tetragonal AlMn3V2 [P4/mmm] was studied in r2SCAN meta-GGA (remark: doubtful), where its lowest zone-center optical phonon frequency (negative if imaginary) equals 141.5 cm-1.

Within HSE06 hybrid DFT, tetragonal CuPd3 [I4/mmm] is found to have a calculated VBM–CBM gap of 0.00 eV.

Within N12, orthorhombic Al3GaAsSb3 [Amm2] (remark: without LO-TO splitting) is found to have a maximum zone-center phonon frequency (no LO-TO splitting) of 351 cm-1.

InGa2AlSb4 [P-42m] was studied in HSE06 hybrid DFT, where its formation energy per atom equals -0.24 eV/atom.

Within DFT (PBEsol), rhombohedral AuMo2C [R-3m] (on the lattice of Nb2AuC) is found to have an intrinsic resistivity at 300 K of 42.9 micro-ohm cm.

NiCuSb2 [P-3m1] (+2% biaxial strain in the (11-20) plane) was studied in optB88-vdW, where its calculated VBM–CBM gap equals 0.00 eV.

Within r2SCAN meta-GGA, orthorhombic In3As2Sb [Pmn21] is found to have a formation energy per atom of -0.33 eV/atom.

RuB [P-6m2] (+1.2% biaxial strain in the (11-20) plane) was studied in DFT (PBEsol), where its lowest zone-center optical phonon frequency (negative if imaginary) equals 532.9 cm-1.

cubic Te [Pm-3m] (at 1.5 GPa) was studied in LDA (VWN), where its mean density of states in a window of roughly ±0.2 eV centred on EF equals 0.542 states/eV per atom, its average electron speed at the Fermi level equals 16.19 10⁵ m/s, its Drude plasma energy ħω_p averaged over directions equals 11.14 eV and its ρ0λ averaged over transport directions equals 6.429 10⁻¹⁶ Ω m².

monoclinic MgCa2TeO6 [C2/m] was studied in DFT (PBEsol), where its lowest zone-center optical phonon frequency (negative if imaginary) equals 90.71 cm-1, its direction-averaged optical dielectric constant equals 3.731 and its long-wavelength index of refraction (isotropic average) equals 1.932.

tetragonal Pb5SSe3Te [I4mm] (-1.5% uniaxial strain along [001]) was studied in revTPSS, where its calculated VBM–CBM gap equals 0.40 eV.

Within DFT (PBEsol), hexagonal Ga3CuPd2Mg3 [P-62m] (remark: without LO-TO splitting) is found to have a maximum zone-center phonon frequency (no LO-TO splitting) of 270 cm-1.

monoclinic Be2Si2PBi3 [C2] was studied in DFT (PBEsol), where its formation energy per atom equals 0.19 eV/atom.

In the lab, InP (F-43m) shows a band gap of 1.35 eV (cubic (-43m)). Within r2SCAN0, InP is found to have a calculated direct band gap of 2.453 eV.

cubic MgNaSb [F-43m] was studied in MACE-MPA-0 (machine-learned potential) (remark: without LO-TO splitting), where its maximum zone-center phonon frequency (no LO-TO splitting) equals 203 cm-1.

monoclinic PtZrSTe3 [Pm] was studied in DFT-LDA, where its mean density of states in a window of roughly ±0.4 eV centred on EF equals 0.281 states/eV per atom.

Within PET-MAD-S 1.6 (machine-learned potential), Ca3PBr3 [Pm-3m] is found to have a bulk modulus B of 38 GPa.

orthorhombic MoTiGe2Si2 [Amm2] was studied in SevenNet-l3i5 (machine-learned potential), where its lowest zone-center optical phonon frequency (negative if imaginary) equals 77.73 cm-1.

Within r2SCAN meta-GGA, ZnTiF6 [Fm-3m] (+3% biaxial strain in the (001) plane, other dimensions held) (remark: without LO-TO splitting) is found to have a maximum zone-center phonon frequency (no LO-TO splitting) of 635 cm-1.

TaZn3 [P-6m2] was studied in r2SCAN meta-GGA (remark: doubtful), where its ħω_p,c equals 3.614 eV and its ρλ along the c-axis equals 25.10 10⁻¹⁶ Ω m².

trigonal BiCdCsCl6 [P312] was studied in DFT (PBEsol), where its calculated VBM–CBM gap equals 4.00 eV.

triclinic Sn2HgMgAs3P [P1] was studied in r2SCAN meta-GGA, where its atomic volume equals 27.3 Å³/atom.

SiC2N4 [Pn-3m] (at 1 GPa) was studied in r2SCAN meta-GGA, where its atomic volume equals 20.7 Å³/atom.

tetragonal Sc4CS3 [I4/mmm] was studied in N12, where its formation energy per atom equals -1.47 eV/atom.

Within SevenNet-l3i5 (machine-learned potential), tetragonal AgTi2 [I4/mmm] (-0.5% uniaxial strain along [001]) (remark: without LO-TO splitting) is found to have a maximum zone-center phonon frequency (no LO-TO splitting) of 272 cm-1.

Within PBEsol0+SOC, tetragonal Cd4MgO5 [I-4] is found to have a lowest zone-center optical phonon frequency (negative if imaginary) of 86.02 cm-1.

Within rVV10, BaSeSO6 [R3] (remark: doubtful) is found to have a lattice parameter c of 16.83 Å.

Within SevenNet-l3i5 (machine-learned potential), monoclinic AuAsO2 [P21/m] (+1.6% biaxial strain in the (001) plane) (remark: doubtful: it relaxed to a cell whose proportions differ from the given one's by over 8%) is found to have an energy relative to the unstrained structure of 1.535 meV/atom and a mean in-plane stress σ∥ (positive = tensile) of 0.906 GPa.

trigonal SrCd2O3 [P-3m1] was studied in r2SCAN meta-GGA, where its elastic constant C33 equals 185.8 GPa, its elastic constant C44 equals 49.23 GPa, its Hill-averaged Poisson ratio equals 0.330, its longitudinal wave velocity of the polycrystalline aggregate equals 5.232 km s⁻¹, its S-wave velocity of the polycrystalline material equals 2.637 km s⁻¹ and its ΘD (elastic) equals 362.3 K.

YCuSi [P-62m] was studied in DFT (PBEsol), where its lowest zone-center optical phonon frequency (negative if imaginary) equals 110.7 cm-1.

Within WC, YAl3O6 [R3] (+1.5% uniaxial strain along [0001]) is found to have an atomic volume of 9.8 Å³/atom.

cubic Ni3MgS4 [P-43m] (+1.5% shear strain between [001] and [110]) was studied in r2SCAN meta-GGA, where its avg. NN distance rNN equals 2.269 Å, its minimum first-shell distance around Mg equals 2.325 Å and its distance from magnesium to the furthest atom in its first coordination sphere equals 2.581 Å.